We ran r²SCAN+rVV10 on a surface Mo atom (bonded to H and 10 Mo; level with the adsorbate-free surface's top heavy atom; one of 2 alike) beside reacted H2O (split into OH (on Mo) and H (on Mo)) on bare Mo(110) (coverage 0.89 per nm²) (remark: other products may be lower) and found that its d_Mo-H is 2.07 Å, its minimum Mo–Mo bond length is 2.63 Å and its largest bond length d(Mo–Mo) is 3.17 Å. We ran DFT-PBEsol on monoclinic (P21/c) Hf0.5Zr0.5O2 with La on 6.25% of cation sites and F on 3.12% of anion sites (fully relaxed, single Hf15Zr15La2O62F2 SQS) (remark: not checked against measurements) and found that its shortest edge length of the pseudo-cubic unit cell is 5.167 Å, its length of the middle pseudocubic axis is 5.221 Å and its largest pseudocubic lattice parameter is 5.325 Å. When a substrate-free ZrO2 film with a thickness of 6 cation layers, cut parallel to the (100) plane of the polar Pca21 crystal (Sr-doped in the second cation plane, 1 Zr replaced and 1 O removed per 1×2 cell of 51 Å², no adsorbates, polar axis c) is calculated with r²SCAN on r²SCAN+rVV10 geometries (remark: the same calculation in r2SCAN+rVV10 missed its lab check; includes a move of the O vacancy to the surface; the doped film is only metastable with the dopants in the middle), the segregation energy from the film's middle (negative if favorable) is -0.584 eV per Sr. When H2 adsorbed on a full inhibitor layer of pyrrole (bound by pyrrole → C4H4N* + ½ H2; 4.0 per nm²) on clean Cu(111) (1.48 nm² supercell) is calculated with r²SCAN+rVV10, the change in the cell's dipole moment on adsorption (positive if its positive end points outward) is -0.01 e Å, the ΔΦ is 0.01 eV, the ZPE correction to the adsorption energy is 0.04 eV and the harmonic ΔS of adsorption at 250 °C and 1 bar is -58 J/(mol K). We ran harmonic transition-state theory on optB88-vdW//rev-vdW-DF2 on the surface reaction TaNF4(ads) → TaF4(ads) + N(ads) on ε-TaN(10-11) with N termination (remark: the same calculation in rev-vdW-DF2 missed its lab check on barriers; the saddle has no imaginary mode on a rigid slab; the barrier may be too low, as DFT didn't follow the whole path) and found that its lg(k_fwd/s⁻¹) at 200 °C is -1.4, its lg(k_fwd/s⁻¹) at 300 °C is 1.1, its lg(k_fwd/s⁻¹) at 400 °C is 2.9 and its 300 °C reverse rate constant per site at unit coverages, log10(k/s⁻¹) is 4.6. When the reaction [C4H12NSi]* + Mo(PhEt)2 → [C4H12NSi]Mo(PhEt)* + PhEt (Mo(PhEt)2 = bis(ethylbenzene)molybdenum) at a full inhibitor layer of bis(dimethylamino)dimethylsilane (bound by SiMe2(NMe2)2 + H* → SiC4H12N* + C2H7N; 2.1 per nm²), less one molecule per cell, on amorphous SiO2 with 4.1 OH per nm² (1.45 nm² cell, gas at 10 Pa) is calculated with transition-state theory on ωB97M-V//r²SCAN+rVV10 (remark: not checked against measurements; a lower path may exist; from a constrained structure, not a true saddle; one patch of a glass that a learned potential made; the reference layer relaxed to a lower form; the slab has a lower form; with estimated vibrations), the common logarithm of the forward reaction rate coefficient (per second, from the adsorbed state) at 250 °C is -12.9. We ran ωB97M-V/SMD//B3LYP-D4 with 12 explicit outer waters and a learned potential's vibrations on the aqueous conversion of [NbO(H3SiO4)(OH)3(H2O)]⁻ (octahedral, singlet, ligand bound by 1 O, protonated at O ×3) to [NbO(H3SiO4)(OH)3]⁻ (square pyramidal, singlet, ligand bound by 1 O, protonated at O ×3) (balanced by liquid water; ligand, in any protonation state: silicate) (remark: not checked against measurements; unsure by about 10 kJ/mol) and found that its ΔG°(25 °C) is 7.0 kJ/mol. When the gas-phase reaction Rh(iPr-amd)(CO)2 → Rh(iPr-amd)(CO) + CO (iPr-amd: N,N'-diisopropylacetamidinato) is calculated with PBE0-D3(BJ), the length of the Rh-C bond to the dissociating ligand before dissociation is 1.845 Å, the total WMBO to the leaving ligand is 1.01, the relaxed stretching force constant of the bond being broken is 331 N/m, the atoms-in-molecules (AIM) charge on the leaving ligand in the reactant is -0.13 e and the electronic dissociation energy to unrelaxed fragments is 245 kJ/mol. We ran HISS on interstitial oxygen near the interface between amorphous Al2O3 and the underlying amorphous InGaZnO4 (in amorphous Al2O3, 5.0 Å away from interface 2, relaxed coordination 2 × Al + 1 × O in charge state 0 and 3 × Al in charge state -2) (remark: one site in one model; the same calculation in HSE06 missed its lab check) and found that its 0/-2 trap level above the valence band edge of amorphous InGaZnO4 is 2.70 eV. When the aqueous conversion of [Fe(NH3)5(H2O)]³⁺ (octahedral, doublet) to [Fe(NH3)5(H2O)]³⁺ (octahedral, sextet) is calculated with ωB97M-V/SMD//B3LYP-D4 with 12 explicit outer waters and a learned potential's vibrations (remark: not checked against measurements; unsure by about 10 kJ/mol), the ΔG°(25 °C) is 29.0 kJ/mol. When an O atom (bonded to 1 In and 2 Ga; 2.99 Å from the defect) at an O vacancy holding one H (charge -1; as H on metal; the missing O was bonded to 2 Ga and 1 Zn; nearest metals Ga at 1.9 Å, Zn at 2.5 Å, Ga at 2.9 Å, Ga at 3.1 Å and In at 3.6 Å) in InGaZnO4 in the amorphous phase is calculated with LAK on r²SCAN geometries (remark: such values missed their lab check; a learned potential made the glass; metals trap two of the electrons, and in HSE06 such forms are almost never as stable as charge +1; includes a lasting rearrangement of the glass), the ¹⁷O C_Q is 3.60 MHz. When a C atom (bonded to 3 H and N; one of 4 alike) of intact adsorbed SiMe2(NMe2)2 on bare CoSi2(111), ending in a Si-Co-Si trilayer (coverage 0.91 per nm²) is calculated with r²SCAN on r²SCAN+rVV10 geometries, the Q_Bader of C (ground state) is 0.24 e and the CLS_max − CLS_min for C 1s over like atoms (initial state) is 0.13 eV.